K2CeBiSe4 [P2/m]; r2SCAN+rVV10; electron effective mass along b 0.20 m_0; electron effective mass at 4° from the normal to the bc plane 0.65 m_0; effective electron mass at 4° to the c direction 1.5 m_0
Cs2AgPuCl6 [Fm-3m]; r2SCAN+rVV10; volume 31 A^3/atom
HoPtIn [P-62m, no. 189]; DFT-r2SCAN; ε_2^inter(3 eV) 12; ε_2^inter(5 eV) 8.2
Pt2AuGa [P4/mmm]; DFT-r2SCAN; distance between the nearest platinum and gallium atoms 2.61 angstrom; Au–Au nearest-neighbor distance 2.90 angstrom
Li5InCl8 [F-43m]; DFT-r2SCAN; average Li Bader charge 0.91 e; average In Bader charge 1.72 e; average Cl Bader charge -0.78 e
GdTm(PO₄)₂ [I-4m2, no. 119]; DFT-r2SCAN; total magnetization excluding the 4f moments of thulium 7 μB per formula unit; magnetic polarization J without the 4f moments of thulium 0.57 T
Cu₄TiSe₄ [I-42m, no. 121]; DFT-r2SCAN; in-plane (ab) electron effective mass 1.5 m_0; c-axis electron effective mass 1.1 m_0
RbKCa2As2 [P4mm]; DFT-HSE06; theoretical E_gap 2.1 eV
Nb₃V₃Sn₂ [Pmm2, no. 25]; DFT-r2SCAN; average volume of niobium atoms by Bader partitioning 17.2 Å^3; average volume of vanadium atoms by Bader partitioning 13.5 Å^3; average volume of tin atoms by Bader partitioning 22.5 Å^3
C₁₀H₁₆N₁₀OS₂ [P-1, no. 2]; r2SCAN+rVV10 shifted to the HSE06 gap; n(589 nm) at 38° from the b axis 1.83; real part of the refractive index at 589 nm with the electric field 9° off the a axis 1.89; refractive index at 589 nm normal to the ab plane 2.34
Y₂MgBi [P4/mmm, no. 123]; r2SCAN+rVV10; V_zz(Bi) 37.8 ×10²¹ V/m²; bismuth electric field gradient (EFG) asymmetry parameter 0.01; size of the Bi NMR quadrupolar coupling C_Q 385 MHz; highest Bi NQR frequency 64.2 MHz
BaPd4In4 [I4/m]; DFT-r2SCAN; ε_2^inter(0.5 eV) 67; ε_2^inter(0.75 eV) 44; ε_2^inter(1 eV) 22; ε_2^inter(1.25 eV) 12; ε_2^inter(1.5 eV) 11; ε_2^inter(2 eV) 7.9
SrRh₂Sn₂ [P4/nmm, no. 129]; DFT-r2SCAN; resistivity–mean free path product along the worst axis 48.3 ×10⁻¹⁶ Ω m²
YMg₂In [P4/mmm, no. 123]; DFT-r2SCAN; reflectance dip wavelength 610 nm; R at the reflectance dip 52 %
CaAgAuAl₂ [Imm2, no. 44]; DFT-r2SCAN; volume 21 A^3/atom
La2Fe2Si2N [C2/m]; DFT-r2SCAN; plasma frequency 1.70 eV; RMS Fermi velocity 2.30 ×10⁵ m/s; bulk resistivity × electron mean free path 42.2 ×10⁻¹⁶ Ω m²; minimum plasma energy ħω_p 1.44 eV; Drude plasma energy (maximum over directions) 1.95 eV; electrical resistivity times electron mean free path (ρ·λ) for transport along the best axis 34.4 ×10⁻¹⁶ Ω m²